{"compound": "ZrCu", "space_group": "Cm", "system": "(010) surface, ending in Zr over 2 Cu", "method": "r2SCAN", "vacuum work function [eV]": 3.84}
{"compound": "Ta0.25Ti0.75B2", "space_group": "P6/mmm", "system": "random alloy", "method": "r2SCAN", "mixing energy [meV per atom]": -29.5, "alloy interaction parameter [eV per shared site]": -0.472, "net spin magnetic moment per atom [μB per atom]": 0.00, "ρ [g cm⁻³]": 6.57, "volume expansion relative to Vegard's rule [%]": 0.0}
{"compound": "tetragonal MgCdSe₂(112) surface", "space_group": "P-4m2, no. 115", "system": "MgCdSe₂-terminated, with MgCdSe₂ beneath, from the bulk band edges", "method": "HSE06", "valence band maximum below the vacuum level [eV]": 6.56}
{"compound": "orthorhombic Ti₃Ru₄Ge", "space_group": "Pmmm, no. 47", "system": "neutral Ge monovacancy (V_Ge), in the germanium-rich limit", "method": "r2SCAN", "unrelaxed defect formation energy [eV]": 3.37, "change in total magnetic moment [μ_B]": 0.0}
{"compound": "L10 CoPt", "space_group": "P4/mmm", "system": "dilute Ir solute", "method": "r2SCAN", "remark": "it replaces Pt", "E_sol at the solubility limit [eV]": 0.33, "ΔV on adding the solute [Å³ per solute atom]": -0.7, "magnetic moment of the solute atom [μ_B]": 0.8}
{"compound": "Sr₀.₇₅₄Ba₀.₂₄₆O", "space_group": "Fm-3m, no. 225", "system": "random mixed crystal", "method": "HSE06", "bandgap calculated with spin–orbit coupling (SOC) [eV]": 4.15}
{"compound": "GdAl0.5Ga0.5O3", "space_group": "Pnma", "system": "random alloy", "method": "r2SCAN", "average Al–O bond length [Å]": 1.92, "average Ga–O bond length [Å]": 1.98}
{"compound": "hexagonal Nb₂CP(0001) surface", "space_group": "P6₃/mmc, no. 194", "system": "terminated by a half-occupied layer of P, with Nb beneath", "method": "r2SCAN", "E_surf [J/m^2]": 2.18}
{"compound": "VWO4", "space_group": "I41md", "system": "(110) surface, ending in 2 O over VW", "method": "r2SCAN+U", "E_surf [J/m^2]": 1.26}
{"compound": "tetragonal Al₂MoO₆", "space_group": "P4₂/mnm, no. 136", "system": "O monovacancy (V_O), 8j site at (0.3, 0.3, 0.33), most favorable growth conditions for the defect", "method": "r2SCAN with HSE06 band edges", "remark": "further charges may be stable", "midgap formation energy [eV]": -0.34}
{"compound": "tetragonal NbBO₄(101) surface", "space_group": "I4₁/amd, no. 141", "system": "BO-terminated, with O beneath, from the bulk band edges", "method": "HSE06", "valence band maximum below the vacuum level [eV]": 8.12}
{"compound": "zincblende SiGe", "system": "O-O pair (Oᵢ–Oᵢ), ordered alloy phase", "method": "HSE06", "net magnetic moment of the defect with charge 0 [μ_B]": 0}
{"compound": "FeB-type zirconium monosilicide", "system": "Mn at infinite dilution", "method": "r2SCAN", "remark": "it replaces Zr; with a chemical potential of -1.95 eV for the replaced atom", "E_sol relative to the pure solute element [eV]": 0.49}
{"compound": "6H-zinc(II) sulfide", "system": "substitutional Li on the Zn site (Li_Zn), Wyckoff position 2a (0, 0, 0)", "method": "DD-RSH-CAM", "remark": "further charges may be stable", "zero-phonon line for electron capture in charge state 0 [eV]": 3.46, "E_rel (e⁻ capture at q = 0) [eV]": 0.22, "mean phonon energy Eph for capture of an electron by the 0 charge state [meV]": 41, "lower bound on the electron–phonon coupling strength (Huang–Rhys S) for electron capture at defect charge 0": 5.3, "classical barrier for nonradiative electron capture in the 0 charge state [eV]": 12.16, "emission maximum assuming radiative electron capture by a center of charge 0 [eV]": 3.25}
{"compound": "tetragonal magnesium boronitride", "space_group": "P4/mmm, no. 123", "system": "substitutional S on the N site (S_N), 1c site (0.5, 0.5, 0), most favorable growth conditions for this defect", "method": "r2SCAN with HSE06 band edges", "remark": "further charges may be stable", "formation energy E_f of the defect with charge +1 for a Fermi level at the top of the valence band [eV]": 0.21}
{"compound": "orthorhombic BaSr₂O₃", "space_group": "Immm, no. 71", "system": "substitutional La on the Ba site (La_Ba)", "method": "HSE06", "ε(1+/0) − Ev [eV]": 3.92, "Ec − ε(1+/0) [eV]": 0.00}
{"compound": "tetragonal zirconium orthosilicate", "space_group": "I4₁/amd, no. 141", "system": "O-vacancy-assisted migration of O-site N, zircon-type, -1 charge state", "method": "r2SCAN", "remark": "At the highest saddle the closed shell isn't the lowest electronic state", "ΔEm for 3D migration [eV]": 4.07, "energy of the highest-lying transition state in which the impurity atom moves [eV]": 4.06}
{"compound": "Chevrel-phase BaMo₆S₈(10-11) surface", "system": "terminated by a half-occupied layer of Ba, with S beneath", "method": "r2SCAN", "mean in-plane tensile surface stress [N/m]": 0.4}
{"compound": "orthorhombic dirubidium uranium hexafluoride(010) surface", "space_group": "Cmcm, no. 63", "system": "terminated by 2 F, with 2 Rb beneath, from the bulk band edges", "method": "r2SCAN+U", "conduction band minimum below the vacuum level [eV]": 2.63}
{"compound": "Y2Te3", "space_group": "R-3m", "system": "Ca on Y's site", "method": "HSE06", "ε(0/1−) − Ev [eV]": 0.05, "Ec − ε(0/1−) [eV]": 1.46}
{"compound": "La2Pd4P3", "space_group": "I-4m2", "system": "(114) surface, ending in Pd over P", "method": "r2SCAN", "mean in-plane tensile surface stress [N/m]": 1.2}
{"compound": "monoclinic BaBiBS₄", "space_group": "C2/m, no. 12", "system": "substitutional F on the S site (F_S), 8j site at (0.14, 0.25, 0.57), most favorable growth conditions for the defect", "method": "r2SCAN with HSE06 band edges", "formation energy E_f of the defect with charge +1 for a Fermi level at the top of the valence band [eV]": -1.29, "formation energy E_f of the defect with charge -1 for a Fermi level at the top of the valence band [eV]": 3.54}
{"compound": "hexagonal SrSnSi₃O₉", "space_group": "P-6c2, no. 188", "system": "substitutional La on the Sr site (La_Sr)", "method": "r2SCAN with HSE06 band edges", "remark": "further charges may be stable", "N_unpaired (q = +1)": 0.00, "N_unpaired (q = 0)": 1}
{"compound": "B2 ScCu(110) surface", "system": "ScCu-terminated, with ScCu beneath", "method": "r2SCAN", "vacuum work function [eV]": 3.60}